Computed values

2H-aluminum nitride, missing N atom complexed with a Ge atom occupying an Al lattice site, net spin 1 μB at charge +1 and 0 μB at charge 0
functional: DD-r²SCAN
remark: such values missed their lab check
vertical PL energy, conduction band electron captured by the defect at q = +1: 1.75 eV
vertical photoionisation energy for electron release from charge state 0: 3.44 eV
vertical transition energy for radiative hole capture, initial charge state 0: 3.20 eV
optical ionization energy (vertical) for hole detrapping from charge +1: 4.90 eV

aqueous conversion of [TaO(C2H4NO2)2(OH)2]⁻ (pentagonal bipyramidal, singlet, ligand bound by 2 amine N and 2 carboxyl O) to [TaO(C2H4NO2)(C2H5NO2)(OH)3]⁻ (octahedral, singlet, ligand bound by 2 carboxyl O, protonated at amine N), balanced by liquid water; ligand, in any protonation state: glycinate
functional: ωB97M-V/SMD//B3LYP-D4 with no outer waters
remark: not checked against measurements
ΔG° at 25 °C: 24.9 kJ mol⁻¹